Task: estimate the r²SCAN shifted to the HSE06 gap result for SrBiTaO₆ (space group P3̄1c).
Answer: ordinary refractive index at 589 nm 2.21 and real part of the refractive index for E ∥ c at 589 nm 1.95

Task: estimate the r²SCAN shifted to the HSE06 gap result for BaCaCuF₇ (space group P2₁/c).
Answer: index of refraction at 18° to the a-axis for a wavelength of 589 nm 1.61, n (E ∥ b, λ = 589 nm) 1.63 and refractive index (589 nm, 21° from c) 1.65

Q: What does r²SCAN shifted to the HSE06 gap give for TaO(PO₄) (space group Pnma)?
A: The refractive index along the a axis at 589 nm is 1.80, the n (E ∥ b, λ = 589 nm) is 1.86 and the real part of the refractive index for E ∥ c at 589 nm is 1.82.

Q: What does r²SCAN shifted to the HSE06 gap give for TbScS₃ (space group Pnma)?
A: The refractive index along the a axis at 589 nm is 2.85, the n (E ∥ b, λ = 589 nm) is 2.76 and the real part of the refractive index for E ∥ c at 589 nm is 2.77.

Q: What does r²SCAN+rVV10 shifted to the HSE06 gap give for Ba₃LaInSe₆ (space group R3̄c)?
A: The ordinary refractive index at 589 nm is 2.67 and the real part of the refractive index for E ∥ c at 589 nm is 2.77.

Q: What does r²SCAN shifted to the HSE06 gap+SOC give for Cs₂Pb₂Ti₂O₇ (space group P3̄m1)?
A: The ordinary refractive index at 589 nm is 2.02 and the real part of the refractive index for E ∥ c at 589 nm is 1.91.

Q: What does r²SCAN shifted to the HSE06 gap give for CsRbCdSn (space group P2₁/m)?
A: The refractive index (589 nm, 32° from c) is 2.90, the n (E ∥ b, λ = 589 nm) is 3.71 and the index of refraction at 49° to the a-axis for a wavelength of 589 nm is 4.48.

Q: What does r²SCAN+rVV10 shifted to the HSE06 gap give for Cs₂PbCe₂Se₆ (space group C2/m)?
A: The index of refraction at 589 nm for light polarized perpendicular to the ab-plane is 2.52, the n (E ∥ b, λ = 589 nm) is 3.29 and the refractive index along the a axis at 589 nm is 3.38.

Q: What does r²SCAN+rVV10 shifted to the HSE06 gap give for C17H17ClN2O3 (space group P-1)?
A: The index of refraction at 52° to the a-axis for a wavelength of 589 nm is 1.68, the refractive index (589 nm, 23° from c) is 1.74 and the index of refraction at 30° to the b-axis for a wavelength of 589 nm is 1.97.

Q: What does r²SCAN+U shifted to the HSE06 gap give for PbNi(SeO3)2 (space group Pnma)?
A: The refractive index along the a axis at 589 nm is 2.05, the n (E ∥ b, λ = 589 nm) is 2.16 and the real part of the refractive index for E ∥ c at 589 nm is 2.11.

Q: What does r²SCAN shifted to the HSE06 gap give for Cs₄PtTe (space group P4/mmm)?
A: The ordinary refractive index at 589 nm is 2.27 and the real part of the refractive index for E ∥ c at 589 nm is 2.26.

Q: What does r²SCAN+rVV10 shifted to the HSE06 gap give for In2(BF4)F (space group Cm)?
A: The refractive index along the a axis at 589 nm is 3.49, the index of refraction at 589 nm for light polarized perpendicular to the ab-plane is 1.69 and the n (E ∥ b, λ = 589 nm) is 1.75.

Task: estimate the r²SCAN+rVV10 shifted to the HSE06 gap result for KBaNpS₄ (space group I4mm).
Answer: ordinary refractive index at 589 nm 2.87 and real part of the refractive index for E ∥ c at 589 nm 2.70

Q: What does r²SCAN shifted to the HSE06 gap give for Fe(N₂H₄)(PO₄) (space group Pccn)?
A: The refractive index along the a axis at 589 nm is 1.79, the n (E ∥ b, λ = 589 nm) is 1.89 and the real part of the refractive index for E ∥ c at 589 nm is 1.84.

Q: What does r²SCAN shifted to the HSE06 gap give for KYP₂O₇ (space group P2₁/c)?
A: The index of refraction at 7° to the a-axis for a wavelength of 589 nm is 1.56, the n (E ∥ b, λ = 589 nm) is 1.57 and the refractive index at 589 nm approximately along c* is 1.57.

Task: estimate the r²SCAN shifted to the HSE06 gap result for Rb₂CuHgF₆ (space group I4/mmm).
Answer: ordinary refractive index at 589 nm 1.62 and real part of the refractive index for E ∥ c at 589 nm 1.70

Task: estimate the r²SCAN shifted to the HSE06 gap result for LiPdRhO₄ (space group Imma).
Answer: refractive index along the a axis at 589 nm 3.53, n (E ∥ b, λ = 589 nm) 3.52 and real part of the refractive index for E ∥ c at 589 nm 3.69

Task: estimate the r²SCAN+rVV10 shifted to the HSE06 gap result for PmPaSe₄ (space group C2/m).
Answer: refractive index n for 589 nm light polarised nearly normal to the b–c plane 2.55, refractive index (589 nm, 5° from c) 3.16 and n (E ∥ b, λ = 589 nm) 3.16

Q: What does r²SCAN shifted to the HSE06 gap give for Pb2MgTeO8 (space group Cmmm)?
A: The refractive index along the a axis at 589 nm is 2.35, the n (E ∥ b, λ = 589 nm) is 2.52 and the real part of the refractive index for E ∥ c at 589 nm is 2.32.

Task: estimate the r²SCAN shifted to the HSE06 gap result for Rb2AgCuF8 (space group Immm).
Answer: refractive index along the a axis at 589 nm 1.43, n (E ∥ b, λ = 589 nm) 1.80 and real part of the refractive index for E ∥ c at 589 nm 1.77

Task: estimate the r²SCAN+rVV10 shifted to the HSE06 gap result for Dy₂GeI₂ (space group P3̄m1).
Answer: ordinary refractive index at 589 nm 2.49 and real part of the refractive index for E ∥ c at 589 nm 3.26

Measurements on Pb0.5Sr0.5TiO3 (alloy) find a refractive index of 2.27 (film, at 532 nm).
Task: estimate the r²SCAN shifted to the HSE06 gap result for SrPbTi₂O₆ (space group Amm2).
Answer: refractive index along the a axis at 589 nm 2.41, n (E ∥ b, λ = 589 nm) 2.42 and real part of the refractive index for E ∥ c at 589 nm 2.38

Task: estimate the r²SCAN shifted to the HSE06 gap result for Na₃NiRh₃S₈ (space group R3̄m).
Answer: ordinary refractive index at 589 nm 3.93 and real part of the refractive index for E ∥ c at 589 nm 2.83

Task: estimate the r²SCAN shifted to the HSE06 gap result for Na₂Mn₂TiS₆ (space group C2/m).
Answer: index of refraction at 25° to the a-axis for a wavelength of 589 nm 2.40, refractive index (589 nm, 43° from c) 2.85 and index of refraction at 12° to the b-axis for a wavelength of 589 nm 3.72